Computed values

B3LYP predicts that monoclinic LaTaO4 (space group P21/c) has a calculated smallest direct gap of 5.393 eV. OFR2 gives V4Pd5Pt3 (space group C2, No. 5) ((001) plane strained biaxially by +4.5%) a density of states within about 0.4 eV of the Fermi level of 0.860 states/eV per atom. vdW-DF3-opt1 gives Pd3In (space group Pm-3m, No. 221) (uniaxial [111] strain of -0.8%) a density of states within about 0.2 eV of the Fermi level of 0.823 states/eV per atom, a mean Fermi velocity of 3.507 10⁵ m/s, an energy relative to the unstrained cell of 0.603 meV/atom and a uniaxial stress, positive in tension of -1.504 GPa. DFT (LDA) predicts that Sr4Ni3PtIn4 (space group Pm, No. 6) has a density of states within about 0.4 eV of the Fermi level of 0.646 states/eV per atom. DFT (r2SCAN) predicts that Be3Zn3SeTe5 (space group P3m1) has a calculated band gap of 1.47 eV. DFT (r2SCAN) predicts that Pd2CuSn (space group P4/mmm, No. 123) (4 GPa) has a volume of 15.0 Å³ per atom. mBJ predicts that Mg2ZnO3 (space group I4/mmm, No. 139) ((100) plane strained biaxially by -0.5%) has a calculated smallest direct gap of 5.589 eV. DFT (PBEsol) gives RbAsF4 (space group C2, No. 5) a formation energy of -2.42 eV per atom. SCAN+rVV10 gives Sn2PtS3Se3 (space group P3m1, No. 156) (+1% strain along the [1-100] axis, no transverse cell relaxation) a calculated band gap of 0.47 eV. DFT (PBEsol) predicts that NpPd2Si2 (space group I4/mmm) (+2.4% biaxial strain in the (110) plane) (remark: not the ground state) has a density of states within about 0.2 eV of the Fermi level of 1.714 states/eV per atom, a spin polarisation near the Fermi level of 66.98 %, an energy relative to the unstrained cell of 10.70 meV/atom and a mean in-plane stress, positive in tension of 4.906 GPa. hybrid DFT (HSE06) gives Nb2MoO8 (space group Cmm2) (at 2.5 GPa) a calculated smallest direct gap of 2.938 eV and a hole mass (harmonic mean over directions) of 2.126 m_e. DFT (LDA) gives ScZr4TiSi4 (space group P4/m, No. 83) a density of states within about 0.2 eV of the Fermi level of 0.999 states/eV per atom. DFT (PBEsol) predicts that U2N2Te (space group P-3m1, No. 164) (remark: doubtful) has a net magnetic moment of 0.76 μB per atom. DFT (PBEsol) predicts that CeAl (space group Cmcm, No. 63) (remark: doubtful) has a density of states within about 0.2 eV of the Fermi level of 2.390 states/eV per atom. DFT (LDA) predicts that stibnite Sb2S3 (space group Pnma, No. 62) (uniaxial [001] strain of -0.75%) has a calculated band gap of 1.18 eV. In experiments on unstrained Sb2S3 (Pnma), the band gap is 1.7 eV (0 K). MACE-MPA-0 (machine-learned potential) gives Ru3Al2Si (space group Cmmm, No. 65) a lowest optical phonon at the zone centre (negative if imaginary) of 119.6 cm⁻¹. DFT (PBEsol) gives Sn6TeSe (space group Pmm2) (-1.6% biaxial strain in the (010) plane) (remark: doubtful) a density of states within about 0.4 eV of the Fermi level of 0.402 states/eV per atom and an energy relative to the unstrained cell of 6.762 meV/atom. DFT (r2SCAN) gives CsB3S5 (space group P1, No. 1) (uniaxial [100] strain of -1.5%) an energy relative to the unstrained cell of 0.994 meV/atom and a uniaxial stress, positive in tension of -0.842 GPa. DFT (r2SCAN) gives Sc4PAsBi2 (space group Cmmm, No. 65) (P2/m ordering, 62% unlike pairs) a density of 6.202 g/cm³ and a mean distance to the nearest neighbour of 2.842 Å. DFT (r2SCAN) predicts that Pd3Pt9Al4 (space group Amm2, No. 38) has a lattice constant a of 7.892 Å, a lattice constant b of 7.730 Å, a lattice constant c of 7.704 Å, a density of 15.43 g/cm³ and a mean distance to the nearest neighbour of 2.601 Å. DFT (r2SCAN) gives Li2MgCdBi2 (space group P-4m2, No. 115) a shear modulus (Hill average) of 22.63 GPa, a Young's modulus (Hill average) of 56.08 GPa, an elastic constant C11 of 69.20 GPa, an elastic constant C12 of 15.01 GPa and an elastic constant C13 of 23.70 GPa. TPSSh predicts that Al7Sb5As2 (space group R3m, No. 160) ((0001) plane strained biaxially by -2%) has a calculated smallest direct gap of 1.351 eV. hybrid DFT (HSE06) gives CsAlS2 (space group C2/c, No. 15) a calculated smallest direct gap of 4.516 eV, a shear modulus (Hill average) of 7.69 GPa, a Young's modulus (Hill average) of 19.81 GPa, a Poisson's ratio (Hill average) of 0.288, a longitudinal speed of sound in a polycrystal of 2.977 km/s and a transverse speed of sound in a polycrystal of 1.624 km/s. BEEF-vdW gives TiW2 (space group P6_3/mmc, No. 194) a calculated band gap of 0.00 eV. hybrid DFT (HSE06) gives RuFeCoGa (space group F-43m, No. 216) a volume of 12.7 Å³ per atom. evGW0@r2SCAN gives AgGaS2 (space group R-3m, No. 166) ([11-20]–[1-100] shear strain: +0.75%) a calculated smallest direct gap of 2.540 eV. As measured, unstrained AgGaS2 (I-42d) has a band gap of 2.73 eV. rev-vdW-DF2 gives GaAl2Se3 (space group C2/m, No. 12) (constrained to the GaAl2Te3 lattice) a mean electron effective mass of 0.29 electron masses. DFT (PBEsol) gives Zr2Ta5 (space group I4/mmm, No. 139) a calculated band gap of 0.00 eV. DFT (PBEsol) predicts that Pd3PtNi6 (space group Pm, No. 6) (Pm ordering, 18% unlike pairs) has a calculated band gap of 0.00 eV. SCAN gives NiRhAl2 (space group Fm-3m) a volume of 12.4 Å³ per atom. DFT (r2SCAN) gives Rh7Ni5 (space group Pmm2) a net magnetic moment of 0.69 μB per atom. MACE-MPA-0 (machine-learned potential) gives Sc3GaN4 (space group P-6m2, No. 187) a formation energy of -1.44 eV per atom.